Simulation summary

crystal, functional, remark, log10 k_des (s⁻¹) at 200 °C, log10 k_des (s⁻¹) at 300 °C, log10 k_des (s⁻¹) at 400 °C
WOI4 adsorbed on Si-terminated tetragonal WSi2(112), detailed balance with unit sticking on optB88-vdW//rev-vdW-DF2, "the same calculation in rev-vdW-DF2 missed its lab check on binding energies; the surface itself rearranges; some starts fell apart, so it may be short-lived", -19.6, -13.1, -8.5